Simulation summary

formula & space group & method & result \\
\hline
Fe$_{5}$(PO$_{4}$)$_{4}$ & P-1, no. 2 & r²SCAN+U & nearest-neighbour P–O distance 1.50 angstrom; nearest-neighbour Fe–O distance 1.93 angstrom \\
Au3In2Ga & C2/c & r²SCAN & nearest-neighbour Au–Ga distance 2.59 angstrom; nearest-neighbour Au–In distance 2.81 angstrom \\